First-principles data

Crystal & Symmetry & System & Functional & E$_{vac}$ − E$_{F}$ [eV] \\
\hline
Ca2LaCu & P4mm & (110) surface, 10.2 Å film & vdW-DF3-opt1 & 3.00 \\